First-principles data

At the r²SCAN+rVV10 level, Zr2GeTe [R3m, #160] shows a r2SCAN+rVV10 work of adhesion W_ad with Mg(0001) of 1.41 J/m2 and a wetting ratio with the magnesium (0001) surface calculated using r2SCAN with the rVV10 van der Waals correction of 0.994. At the r²SCAN+rVV10 level, Ni3P [I-4, #82] shows a r2SCAN+rVV10 work of adhesion W_ad with Mg(0001) of 2.26 J/m2, an excess energy per unit area of the interface with magnesium (0001) at the r²SCAN+rVV10 level of 0.22 J/m2 and a wetting ratio with the magnesium (0001) surface calculated using r2SCAN with the rVV10 van der Waals correction of 1.593. According to r²SCAN+rVV10, NaNi4Cd8 [I4/mmm] has a r2SCAN+rVV10 work of adhesion W_ad with Mg(0001) of 1.96 J/m2. According to r²SCAN+rVV10, B1 VC has a r2SCAN+rVV10 work of adhesion W_ad with Mg(0001) of 1.83 J/m2, an excess energy per unit area of the interface with magnesium (0001) at the r²SCAN+rVV10 level of 0.59 J/m2 and a wetting ratio with the magnesium (0001) surface calculated using r2SCAN with the rVV10 van der Waals correction of 1.294. According to r²SCAN+rVV10, Sr3MgO [Pm-3m, #221] has a r2SCAN+rVV10 work of adhesion W_ad with Mg(0001) of 1.03 J/m2 and a wetting ratio with the magnesium (0001) surface calculated using r2SCAN with the rVV10 van der Waals correction of 0.725. According to r²SCAN+rVV10, Ga8BiAs7 [F-43m, #216] has a r2SCAN+rVV10 work of adhesion W_ad with Mg(0001) of 0.98 J/m2, an excess energy per unit area of the interface with magnesium (0001) at the r²SCAN+rVV10 level of 0.61 J/m2 and a wetting ratio with the magnesium (0001) surface calculated using r2SCAN with the rVV10 van der Waals correction of 0.689. According to r²SCAN+rVV10, Lu3Rh2In3 [P-62m] has a r2SCAN+rVV10 work of adhesion W_ad with Mg(0001) of 1.97 J/m2 and a wetting ratio with the magnesium (0001) surface calculated using r2SCAN with the rVV10 van der Waals correction of 1.39. At the r²SCAN+rVV10 level, UCuAs2 [P4/nmm] shows a r2SCAN+rVV10 work of adhesion W_ad with Mg(0001) of 2.00 J/m2 and a wetting ratio with the magnesium (0001) surface calculated using r2SCAN with the rVV10 van der Waals correction of 1.409. According to r²SCAN+rVV10, Zr3Te [I-4] has a r2SCAN+rVV10 work of adhesion W_ad with Mg(0001) of 1.81 J/m2, an excess energy per unit area of the interface with magnesium (0001) at the r²SCAN+rVV10 level of 0.44 J/m2 and a wetting ratio with the magnesium (0001) surface calculated using r2SCAN with the rVV10 van der Waals correction of 1.279. At the r²SCAN+rVV10 level, V4C [I41/amd, #141] (partner: Mg(0001), face: (1 0 1)) shows a r2SCAN+rVV10 work of adhesion W_ad with Mg(0001) of 2.75 J/m2. According to r²SCAN+rVV10, V4C3 [Cmmm, #65] has a r2SCAN+rVV10 work of adhesion W_ad with Mg(0001) of 2.02 J/m2, an excess energy per unit area of the interface with magnesium (0001) at the r²SCAN+rVV10 level of 0.82 J/m2 and a wetting ratio with the magnesium (0001) surface calculated using r2SCAN with the rVV10 van der Waals correction of 1.423. At the r²SCAN+rVV10 level, Ni8SiP2 [Immm, #71] shows a r2SCAN+rVV10 work of adhesion W_ad with Mg(0001) of 2.91 J/m2 and a wetting ratio with the magnesium (0001) surface calculated using r2SCAN with the rVV10 van der Waals correction of 2.052.